First-principles data

Calculations on As$_{2}$S$_{9}$ (R32) with r2SCAN+rVV10 yield a density of 1.73 g/cm³, an energy above competing phases of 110 meV/atom and a cohesive energy of 3.04 eV/atom.
With r2SCAN+rVV10, we obtain for AsTeSe$_{2}$ (P1) a density of 4.58 g/cm³, an energy above competing phases of 66 meV/atom and a cohesive energy of 2.76 eV/atom.
With DFT (r2SCAN), we obtain for Mg$_{25}$Te$_{2}$S$_{23}$ (Immm) a volume of 18.6 Å³ per atom.
With DFT (r2SCAN), we obtain for V$_{9}$Hg$_{2}$B$_{16}$ (P$\bar{3}$m1) a density of 7.08 g/cm³, an energy above competing phases of 66 meV/atom, a cohesive energy of 5.94 eV/atom and a states at Fermi level of 0.44 per eV per atom.
With DFT (r2SCAN), we obtain for the (101) facet of MoAs$_{2}$Se (P$\bar{1}$) a surface energy of 0.49 J/m².
Calculations on the (213) facet of FeNi$_{2}$Zn (I4/mmm) with DFT (r2SCAN) yield a surface energy of 2.22 J/m².
With r2SCAN+U, we obtain for the (100) surface of Cu3Hf2Ta2O12 (Pn-3) a surface energy of 1.27 J/m².
With DFT (r2SCAN), we obtain for Zn3Si5N8 (P1) a formation energy of -0.76 eV per atom.